{"formula": "monoclinic Ag3ScP2O8", "sg": "No. 12", "xc": "DFT (r2SCAN)", "hole effective mass m_h* normal to the (001) plane [mₑ]": 2.8, "m_h* (∥ b) [mₑ]": 18, "hole mass along the a-axis [mₑ]": 22}
{"formula": "CrTe3", "sg": "P21/c", "xc": "r2SCAN+rVV10", "hole mass along the a-axis [mₑ]": 0.64, "m_h* (∥ b) [mₑ]": 0.99, "hole effective mass m_h* normal to the (001) plane [mₑ]": 2.0}
{"formula": "trigonal VCrInF6", "sg": "No. 149", "xc": "r2SCAN+U", "m*_h,∥c [mₑ]": 35}
{"formula": "C15H18O2", "sg": "P-1", "xc": "r2SCAN+rVV10", "effective mass of holes at 8° to the a-axis [mₑ]": 2.1, "m*_h (9° off [111]) [mₑ]": 8.7}
{"formula": "monoclinic W2AgYO8", "sg": "No. 13", "xc": "DFT (r2SCAN)", "effective hole mass along a direction tilted 8° from the c axis [mₑ]": 1.6, "m* of holes at 8° from the normal to (100) [mₑ]": 3.2, "m_h* (∥ b) [mₑ]": 11}
{"formula": "rhombohedral CoGeB2O6", "sg": "No. 148", "xc": "r2SCAN+U", "ab-plane hole mass [mₑ]": 7.8, "m*_h,∥c [mₑ]": 29}
{"formula": "Ba2ZnP2", "sg": "Ibam", "xc": "r2SCAN+rVV10", "m*_h,∥c [mₑ]": 0.20, "hole mass along the a-axis [mₑ]": 2.7, "m_h* (∥ b) [mₑ]": 25}
{"formula": "monoclinic Ni2MgTeO6", "sg": "No. 14", "xc": "r2SCAN+U", "m* of holes at 15° from the normal to (100) [mₑ]": 6.3, "m_h* (∥ b) [mₑ]": 6.6, "effective hole mass along a direction tilted 15° from the c axis [mₑ]": 28}
{"formula": "AuSbS2", "sg": "R-3m", "xc": "r2SCAN+rVV10", "ab-plane hole mass [mₑ]": 0.83, "m*_h,∥c [mₑ]": 0.41}
{"formula": "monoclinic InBiBr6", "sg": "No. 5", "xc": "r2SCAN+rVV10", "m* of holes at 12° from the normal to (100) [mₑ]": 1.2, "effective hole mass along a direction tilted 12° from the c axis [mₑ]": 2.4, "m_h* (∥ b) [mₑ]": 3.1}
{"formula": "orthorhombic NiTb2BaO5", "sg": "No. 71", "xc": "r2SCAN+U", "hole mass along the a-axis [mₑ]": 0.72, "m*_h,∥c [mₑ]": 3.2, "m_h* (∥ b) [mₑ]": 8.1}
{"formula": "tetragonal NiFr2I5", "sg": "No. 107", "xc": "r2SCAN+U+rVV10", "ab-plane hole mass [mₑ]": 1.0, "m*_h,∥c [mₑ]": 7.6}